First-principles data

1. α-cristobalite SiO2(101) with 2.4 OSiMe3 and 2.4 OH per nm², etch step (*O)Si(CH3)3 + H2O(g) → *OH + Si(CH3)3(OH)(g) (H2O breaking the last Si-O back bond), 1.63 nm² cell: ωB97M-V//r²SCAN+rVV10 (remark: r2SCAN+rVV10 missed its lab check on barriers; a higher saddle may lie on the way) activation barrier (from the adsorbed state) 1.80 eV, transition-state energy (relative to the separated reactants) 1.06 eV, reverse barrier (from the adsorbed products) 1.68 eV
2. silicon (100)-(2×1) with a single hydrogen on each dimer atom, etch step (*O)2(*SiH)SiH + HCl(g) → (*O)2SiHCl + *SiH2 (HCl breaking the Si-Si dimer bond; O inserted in two of its back bonds), 1.18 nm² supercell: r²SCAN+rVV10 (remark: this method missed its lab check on barriers) activation barrier (from the adsorbed state) 1.15 eV, transition-state energy (relative to the separated reactants) 1.03 eV, reverse barrier 2.54 eV, overall barrier (largest rise from any state to a later one) 1.15 eV
3. clean Si0.5Ge0.5(001)-2×1, reaction SiH2Cl2(g) → SiHCl2* + H* (dissociative adsorption) at the two atoms of one dimer (bare Si and bare Si), 2.46 nm² cell: rev-vdW-DF2//r²SCAN+rVV10 (remark: r2SCAN+rVV10 missed its lab check on barriers; one random arrangement of the alloy) activation barrier (from the adsorbed state) 0.25 eV, transition-state energy (relative to the separated reactants) -0.12 eV, reverse barrier 1.97 eV, overall barrier (largest rise from any state to a later one) 0.25 eV
4. amorphous MoO3 with an OH density of 4.1 nm⁻², as a model of native Mo oxide, reaction EtOH → OEt* + H* (by O-H scission; EtOH = ethanol), surface cell area 1.46 nm²: optB88-vdW//r²SCAN+rVV10 (remark: r2SCAN+rVV10 missed its lab check on barriers; a lower path may exist; one patch of a glass that a learned potential made) activation barrier (from the adsorbed state) 1.20 eV, transition-state energy (relative to the separated reactants) 0.00 eV
5. amorphous InGaZnO4 with 6.9 OH/nm², reaction O-H* + O-SiH2Cl* → (O)2SiH2* + HCl (later ligand exchange; following O-H* + SiH2Cl2 → O-SiH2Cl* + HCl; the grafted Si is bonded to one O of the surface), 1.16 nm² supercell: HSE06-D3(BJ)//r²SCAN+rVV10 (remark: r2SCAN+rVV10 missed its lab check on barriers; may be largely strain; one patch of a glass that a learned potential made) activation barrier 0.64 eV, reverse barrier (from an intermediate) 0.74 eV, overall barrier (largest rise from any state to a later one, desorption included) 0.65 eV
6. germanium (100) surface in the 2×1 reconstruction with one hydrogen atom at each end of every dimer, etch step (*Ge)2(*GeH)GeH + H2O(g) → (*Ge)2GeH(OH) + *GeH2 (H2O breaking the Ge-Ge dimer bond), cell area 1.28 nm²: RPBE//r²SCAN+rVV10 (remark: r2SCAN+rVV10 missed its lab check on barriers) activation barrier (from the adsorbed state) 1.25 eV, transition-state energy (relative to the separated reactants) 1.34 eV, reverse barrier 0.88 eV, overall barrier (largest rise from any state to a later one) 1.34 eV
7. surface-fluorinated monoclinic ZrO2(-111) (F coverage: 18.0 atoms/nm²), ligand transfer F* + BCl3 → Cl* + BFCl2, which hands Cl to a top Zr atom (originally bonded to 5 F and 3 O), 1.33 nm² supercell: rev-vdW-DF2//r²SCAN+rVV10 (remark: r2SCAN+rVV10 missed its lab check on barriers; a higher saddle may lie on the way; the starting site has a lower form; the surface is metastable, as it has a lower form) activation barrier (from the adsorbed state) 0.54 eV, transition-state energy (relative to the separated reactants) 0.21 eV, reverse barrier (from an intermediate) 0.10 eV
8. amorphous Si3N4 film surface with NH2 and NH site densities of 4.3 and 4.3 nm⁻², respectively, reaction [C5H7O2]* + Mo(NtBu)2(NMe2)2 → NMe2* + [C5H7O2]Mo(NtBu)2(NMe2) (Mo(NtBu)2(NMe2)2 = bis(tert-butylimido)bis(dimethylamido)molybdenum) at a full inhibitor layer of acetylacetone (enol) (bound by Hacac + NH2* → C5H7O2* + NH3; 3.4 per nm²), surface cell area 1.16 nm²: ωB97M-V//r²SCAN+rVV10 (remark: not checked against measurements; crowded by its periodic images; from a constrained structure, not a true saddle; its edge-sharing tetrahedra may be unusually reactive; one patch of a glass that a learned potential made; the slab has a lower form) activation barrier (from the adsorbed state) 5.47 eV
9. glassy Al2O3, reaction Al-O + CH3OH → Al-OCH3 + H-O of one molecule with one Al-O bond, reaction at one typical 1.91 Å bond, where the attacked Al has 5 O ligands and the departing O binds 4 Al at 91°, 92° and 156° to that bond: r²SCAN+rVV10 (remark: barely checked against measurements; a learned potential made the glass; other bonds change too; probably about 0.2 eV too low, to judge by coupled cluster on molecules; the search is unsure in glasses with a metal; the attacked bond doesn't fully break) activation barrier (from the molecule's lowest state beside the bond) 1.54 eV
10. clean InP (110) facet, reaction Ga (adatom) + In (top layer) → Ga (top layer) + In (adatom) (an adatom's exchange into the top layer), 1.47 nm² supercell: RPBE//r²SCAN+rVV10 (remark: not checked against measurements) activation barrier 1.05 eV, reverse barrier 1.52 eV
11. clean (110) surface of molybdenum, etch step SF6(g) → 4 F (each on 3 Mo) + SF2 (on 2 Mo) (SF6 breaking its S-F bond), 1.12 nm² supercell: rev-vdW-DF2//r²SCAN+rVV10 (remark: not checked against measurements) activation barrier (from the adsorbed state) -0.04 eV, transition-state energy (relative to the separated reactants) -0.23 eV, reverse barrier 8.88 eV, overall barrier (largest rise from any state to a later one) 0.00 eV
12. bare Ru(0001), reaction Ni(CO)4 → Ni(CO)3* + CO* (dissociative adsorption), 1.01 nm² cell: RPBE//r²SCAN+rVV10 (remark: r2SCAN+rVV10 missed its lab check on barriers; a higher saddle may lie on the way; a lower path may exist; other bonds change too) activation barrier (from the start of the path) 0.00 eV, transition-state energy (relative to the separated reactants) -2.20 eV, reverse barrier 0.01 eV
13. clean TiN (100) facet, reaction Ru(dmbd)(CO)3 → Ru(dmbd)(CO)2* + CO* (Ru(dmbd)(CO)3 = tricarbonyl(2,3-dimethylbutadiene)ruthenium) at a full inhibitor layer of acetylacetone (enol) (bound by Hacac → C5H7O2* + ½ H2; 3.4 per nm²), surface cell area 1.78 nm²: rev-vdW-DF2//r²SCAN+rVV10 (remark: not checked against measurements; from a constrained structure, not a true saddle; its electronic state is in doubt) activation barrier (from the adsorbed state) 4.05 eV
14. 4H-SiC(0001), with one F on each top Si atom, etch step (*C)3SiF + HF(g) → (*C)2SiF2 + *CH (HF breaking the Si-C back bond), 0.98 nm² cell: r²SCAN+rVV10 (remark: this method missed its lab check on barriers; on the hexagonally stacked one of this polytype's two terraces) activation barrier (from the adsorbed state) 2.53 eV, transition-state energy (relative to the separated reactants) 2.43 eV, reverse barrier 1.35 eV
15. clean copper (111) surface, reaction C2H5O* → C2H4O + H* at a full inhibitor layer of ethanol (bound by EtOH → C2H5O* + ½ H2; 4.7 per nm²), surface cell area 1.48 nm²: RPBE//r²SCAN+rVV10 (remark: r2SCAN+rVV10 missed its lab check on layers' densities and losses) activation barrier 1.02 eV, reaction energy (to the adsorbed products) 0.50 eV, reaction energy (to the separated products) -0.09 eV, desorption energy of the gaseous product -0.59 eV
16. amorphous Si2N2O (1.7 NH2/nm², 3.4 OH/nm², 3.4 NH/nm²), reaction Ru(tmm)(CO)3 → Ru(tmm)(CO)2* + CO (Ru(tmm)(CO)3 = tricarbonyl(trimethylenemethane)ruthenium), surface cell area 1.18 nm²: optB88-vdW//r²SCAN+rVV10 (remark: r2SCAN+rVV10 missed its lab check on barriers; its edge-sharing tetrahedra may be unusually reactive; one patch of a glass that a learned potential made; the slab has a lower form) activation barrier (from the adsorbed state) 1.60 eV, transition-state energy (relative to the separated reactants) 0.74 eV
17. AlN(10-10) surface with every top-layer Al capped by one NH2 and every top-layer N capped by one H, reaction N-H* + MoO2Cl2 → N-MoO2Cl* + HCl (first ligand exchange), 0.93 nm² supercell: r²SCAN+rVV10 (remark: this method missed its lab check on barriers; a lower path may exist) activation barrier (from the adsorbed state) 0.65 eV, transition-state energy (relative to the separated reactants) -0.98 eV, reverse barrier (from the adsorbed products) 0.52 eV, overall barrier (largest rise from any state to a later one, desorption included) 1.45 eV
18. clean Si(001)-2×1, with one Sb atom in the nearest like top site that isn't bonded to the site, reaction AsH3(g) → AsH2* + H* (dissociative adsorption) at the two atoms of one dimer (bare Si and bare Si), 2.36 nm² cell: rev-vdW-DF2//r²SCAN+rVV10 (remark: r2SCAN+rVV10 missed its lab check on barriers) activation barrier (from the adsorbed state) 0.52 eV, transition-state energy (relative to the separated reactants) -0.27 eV, reverse barrier 2.06 eV
19. amorphous HfO2 with 6.7 OH per nm², reaction HfCpCl3 → Hf(C5H5)Cl2* + Cl* (HfCpCl3 = trichloro(cyclopentadienyl)hafnium), 1.19 nm² cell: r²SCAN+rVV10 (remark: this method missed its lab check on barriers; one patch of a glass that a learned potential made) activation barrier (from the adsorbed state) 0.69 eV, transition-state energy (relative to the separated reactants) -1.72 eV